* bare α-Al2O3(0001), surface Al atom (bonded to 3 O, and to N of the adsorbate; 0.4 Å above the adsorbate-free surface's top heavy atom) beside intact adsorbed SiMe3(NHSiMe3), coverage 0.73 per nm²: r2SCAN ΔSCF on r2SCAN+rVV10 geometries (remark: its lab check passed, but had no case like this; its calibration, in a metal, may not carry over) Al 2p3/2 BE (vs. E_vac of the adsorbate-free surface, one-point calibration to experiment) 78.39 eV
* bare AlN(10-10), surface Al atom (bonded to 3 N, and to F of the adsorbate; 0.1 Å below the adsorbate-free surface's top heavy atom) beside intact adsorbed SF6, coverage 1.08 per nm²: PBEsol ΔSCF on r2SCAN+rVV10 geometries (remark: its lab check passed, but had no case like this; its calibration, in a metal, may not carry over; at best metastable, as a reacted form is lower) Al 2p3/2 BE (vs. E_vac of the adsorbate-free surface, one-point calibration to experiment) 78.33 eV
* bare RuAl(110) surface, surface Al atom (bonded to 6 Ru and 3 Al, and to C and S of the adsorbate; 0.2 Å below the adsorbate-free surface's top heavy atom) beside reacted thiophene (rearranged), surface coverage 1.00 nm⁻²: PBEsol ΔSCF on r2SCAN+rVV10 geometries (remark: its lab check passed, but had no case like this; its calibration, in a metal, may not carry over; other products may be lower) Al 2p3/2 core-level binding energy relative to E_F (calibrated against one experimental peak) 72.18 eV